4H-SiC (space group P6_3mc), Be-on-Si substitution (Be(Si)), 4H polytype, charge 0, spin 1, on the hexagonal site of Si, about Cs symmetry by DD-PBE0 on HSE06 geometries => spin population summed over all Be atoms 0.12 electrons, spin population summed over all C atoms 1.78 electrons, spin population summed over all Si atoms 0.10 electrons
β-Ga2O3, complex formed by a Be-on-Ga substitution and a Li-on-Ga substitution (Be(Ga)–Li(Ga)), charge 0, spin 1/2, on the Ga site with 4 O at a mean 1.84 Å and the Ga site with 4 O at a mean 1.84 Å, about C1 symmetry by PBEsol on HSE06 geometries => spin population summed over all Be atoms 0.00 electrons, spin population summed over all Ga atoms -0.01 electrons, spin population summed over all Li atoms 0.00 electrons, spin population summed over all O atoms 1.02 electrons
cubic diamond (C), complex formed by substitutional Be and substitutional Be (Be(C)–Be(C)), charge 0, spin 1, about C3v symmetry by PBEsol on HSE06 geometries => spin population summed over all Be atoms 0.19 electrons, spin population summed over all C atoms 1.81 electrons